Pt5PdGe2Si (space group Cm), neutral Pt vacancy (site 2 of 3), 27-atom cell, from the pure elements
functional: HSE06 hybrid DFT
remark: doubtful: it includes the strain energy of another functional's geometry
energy of formation: 1.34 eV

Hg2Zn2SeTe3 (space group Pm), neutral Zn vacancy (site 2 of 4), 32-atom cell, from the pure elements
functional: HSE06 hybrid DFT
remark: doubtful: it includes the strain energy of another functional's geometry
energy of formation: 2.85 eV